Computed values

Task: estimate the r²SCAN+U result for CuTi₂O₅ in No. 15.
Answer: average volume per atom 11 Å³ per atom

Task: estimate the HSE06 result for V₄O₇F₅ in No. 1.
Answer: max. abs. magnetic moment per V atom (within atomic spheres) 0.71 μ_B

Q: What does r²SCAN give for UCoGe in Pnma?
A: The bulk elastic modulus is 105 GPa.

Q: What does r²SCAN give for Cu2MnGaS4 in I-42m?
A: The average volume per atom is 19 Å³ per atom.

Q: What does r²SCAN give for Sr2ScIr4Sn3 in P-4m2?
A: The Sr-4d N(EF) per eV per Sr atom is 0.36, the Sc-3d N(EF) per eV per Sc atom is 0.48, the Ir-5d N(EF) per eV per Ir atom is 0.32, the Sn-5s N(EF) per eV per Sn atom is 0.046 and the Sn-5p N(EF) per eV per Sn atom is 0.28.

Q: What does r²SCAN+rVV10 give for Cm₂TeI₂ in No. 166?
A: The SOC-corrected formation energy is -1.377 eV atom⁻¹ and the D(EF) with spin-orbit interaction is 0.33 per eV per atom.

Q: What does r²SCAN+rVV10 give for K₂CaZrSe₄ in No. 10?
A: The per-atom electron population of the occupied K(3p) states is 6.0, the centroid of the occupied K 3p PDOS (E_VBM = 0) is -13.54 eV, the per-atom electron population of the occupied Zr(4d) states is 2.5, the per-atom electron population of the occupied Se(4p) states is 5.0 and the centroid of the occupied Se 4p PDOS (E_VBM = 0) is -1.89 eV.

Task: estimate the r²SCAN result for CoNi₃Al₄ in No. 123.
Answer: Co-3d N(EF) per eV per Co atom 0.49, Ni-3d N(EF) per eV per Ni atom 0.46 and Al-3p N(EF) per eV per Al atom 0.21

Task: estimate the r²SCAN+rVV10 result for CH3O7PrS in P43.
Answer: ⟨q_Bader⟩(Pr) 2.40 e, ⟨q_Bader⟩(H) 0.46 e, ⟨q_Bader⟩(C) 1.69 e, ⟨q_Bader⟩(S) 4.11 e and ⟨q_Bader⟩(O) -1.37 e

Q: What does r²SCAN+rVV10 give for Tl₂Pu₂TiS₆ in No. 12?
A: The effective DOS Nv (T = 300 K) is 2.6e+19 cm^-3, the energy separation to the next valence band of the same spin is 0.15 eV and the magnitude of the VBM offset between spin channels is 0.87 eV.

Q: What does r²SCAN+rVV10 give for C8H6EuNO8 in P-1?
A: The shear elastic modulus is 10.3 GPa, the tensile modulus is 26.9 GPa, the Poisson's ratio ν is 0.30, the density is 2.58 g/cm³, the K is 11.0 GPa and the elastic anisotropy index Aᵁ is 9.8.

Task: estimate the HSE06 result for LiPbPO₄ in No. 33.
Answer: calculated Eg (direct) 5.16 eV, calculated fundamental gap including spin–orbit effects 4.46 eV and calculated SOC-corrected minimum direct gap 4.83 eV

Q: What does HSE06 give for Pb₄GaSb₃O₁₃ in No. 160?
A: The calculated energy band gap is 2.2 eV.

Q: What does r²SCAN give for Nb₂Mn₅AlB₂ in No. 127?
A: The average volume per atom is 12 Å³ per atom.

Task: estimate the r²SCAN+SOC result for Na₂Mg₂O₃ in No. 14.
Answer: magnitude of the valence-band spin splitting 0.00 meV, spin-splitting parameter α of the valence band 0.00 eV Å, spin-splitting energy ΔE (CB) 0.00 meV and linear spin-splitting coefficient of the conduction band 0.00 eV Å

Task: estimate the r²SCAN result for La₂Ir₄Sb₃As in No. 115.
Answer: intraband plasma frequency 3.03 eV, rms electron group velocity at EF 3.80 ×10⁵ m/s, bulk resistivity × electron mean free path 22.3 ×10⁻¹⁶ Ω m², smallest principal plasma frequency 2.02 eV, max. plasma freq. 3.43 eV and electrical resistivity times electron mean free path (ρ·λ) for transport along the best axis 17.8 ×10⁻¹⁶ Ω m²

Task: estimate the r²SCAN+rVV10 result for UCI in No. 12.
Answer: D(EF) with spin-orbit interaction 0.47 per eV per atom

Task: estimate the r²SCAN result for Fe₃Pt in No. 47.
Answer: E_form -0.2 eV atom⁻¹

Task: estimate the r²SCAN+rVV10 result for Ba2HgSbP in P21/m.
Answer: convex hull distance ΔE_hull 12 meV atom⁻¹, cohesive energy Ec 3.33 eV atom⁻¹, density 5.93 g/cm³ and SOC-corrected formation energy -1.044 eV atom⁻¹

Task: estimate the r²SCAN+U result for Na2PbNpBr8 in P2/m.
Answer: unsigned on-site spin magnetic moment (Np, w/ SOC) 2.85 μ_B and net spin moment with SOC 2.88 μB per formula unit

Q: What does r²SCAN+U give for AcPuO₄(OH)₂ in No. 2?
A: The net magnetic moment μ is 0.0 μ_B/atom.

Task: estimate the r²SCAN result for LaPdAuGa₂ in No. 129.
Answer: D(EF) with spin-orbit interaction 0.51 per eV per atom

Q: What does r²SCAN+U give for Rb2InWF6 in Fm-3m?
A: The E_form is -2.6 eV atom⁻¹.

Q: What does r²SCAN give for double perovskite NaLa₂RuO₆?
A: The average volume of sodium atoms by Bader partitioning is 7.1 Å^3, the average volume of lanthanum atoms by Bader partitioning is 18.2 Å^3, the average volume of ruthenium atoms by Bader partitioning is 9.6 Å^3 and the average volume of oxygen atoms by Bader partitioning is 13.3 Å^3.